Calculated properties

1. BaMgS<sub>2</sub> in Pnma, #62, (100)-oriented surface, film 10.7 angstroms in thickness: r²SCAN electron affinity χ 3.40 eV
2. ordered Mg<sub>0.25</sub>Cd<sub>0.25</sub>Zn<sub>0.5</sub>Te in P3m1, #156, (11-20)-oriented surface, film 8.8 angstroms in thickness: LDA electron affinity χ 3.58 eV
3. Cu<sub>2</sub>ZnSiO<sub>4</sub> in C2/m, #12, (010)-oriented surface, film 4.2 angstroms in thickness: HSE06 electron affinity χ 3.93 eV
4. BeO in F-43m, (110) surface, 8.1 Å film: rMGGAC electron affinity χ 0.86 eV; vs experiment: BeO (P63mc): electron affinity = 1.5 eV
5. PtSnS in Pca2<sub>1</sub>, #29, (100)-oriented surface, film 6.1 angstroms in thickness: MS0 electron affinity χ 4.63 eV
6. AuPS2 in Pm, sheet, 3 layers: MS-PBEl (remark: doubtful) electron affinity χ 3.68 eV
7. Pb<sub>3</sub>S<sub>2</sub>Se in P2<sub>1</sub>/m, #11, (010)-oriented surface, film 4.2 angstroms in thickness: WC electron affinity χ 3.09 eV
8. YbH<sub>2</sub>O<sub>2</sub>Cl in P2<sub>1</sub>/m, #11, (010)-oriented surface, film 5.3 angstroms in thickness: HSE06 (remark: doubtful; 4f levels left out) electron affinity χ 2.48 eV
9. InGaAlP<sub>3</sub> in Cmc2<sub>1</sub>, #36, (110)-oriented surface, film 3.9 angstroms in thickness: PBEsol electron affinity χ 3.55 eV
10. MgB<sub>2</sub>F<sub>8</sub> in C2/m, #12, nanosheet, 1L: r²SCAN electron affinity χ 1.75 eV
11. K<sub>2</sub>CuO<sub>2</sub>, (110) slab, thickness t ≈ 11 Å (ordered-cell indices): r²SCAN electron affinity χ 3.52 eV
12. Al5P4As in Cm, (010) surface, 3.9 Å film: TM electron affinity χ 3.69 eV
13. ordered ScOCl<sub>0.5</sub>Br<sub>0.5</sub> in Pmm2, #25, nanosheet, layer count 3: HSE06+D3 (remark: doubtful) electron affinity χ 3.53 eV
14. Tl<sub>2</sub>SeI<sub>4</sub> in I4/mmm, #139, (101)-oriented surface, film 11.7 angstroms in thickness: PBEsol electron affinity χ 4.04 eV
15. Sn<sub>2</sub>HfSiO<sub>6</sub> in R3, #146, nanosheet, 1L: r²SCAN+rVV10 electron affinity χ 1.75 eV
16. ordered Cd<sub>0.2</sub>Zn<sub>0.8</sub>Se<sub>0.4</sub>Te<sub>0.6</sub> in R3m, #160, (11-20)-oriented surface, film 6.3 angstroms in thickness: PBEsol electron affinity χ 3.73 eV